Computed values

Formula  System  Functional  Remark  Product-state bond length of the newly formed Sn–O bond [Å]
amorphous InGaZnO<sub>4</sub> surface with an OH density of 6.9 nm⁻²  reaction O-SnBr3* + H2O → O-SnBr2(OH)* + HBr (co-reactant's ligand exchange; following O-H* + SnBr4 → O-SnBr3* + HBr; the grafted Sn is bonded to two O of the surface), 1.16 nm² cell  r²SCAN+rVV10  one patch of a glass that a learned potential made  1.96
hydroxylated wurtzite ZnO(0001) with 5.6×10¹⁴ cm⁻² bridging OH groups  reaction O-H* + Sn(NMe2)4 → O-Sn(NMe2)3* + HNMe2 (first ligand exchange), 1.08 nm² cell  r²SCAN+rVV10  the polar slab has an unscreened field  1.94
hydroxylated monoclinic HfO<sub>2</sub>(-111) with 2.3 terminal and 2.3 bridging OH/nm²  reaction O-H* + Sn(NMe2)4 → O-Sn(NMe2)3* + HNMe2 (first ligand exchange), 1.31 nm² cell  r²SCAN+rVV10  -  2.07
hydroxylated α-cristobalite SiO<sub>2</sub>(101) with 4.9 single silanols per nm²  reaction O-SiMe3* + Sn(NMe2)4 → O-Sn(NMe2)3* + SiMe3(NMe2) (inhibitor's displacement; following O-H* + SiMe3(NMe2) → O-SiMe3* + HNMe2; the grafted Si is bonded to one O of the surface), 1.63 nm² cell  r²SCAN+rVV10  -  1.95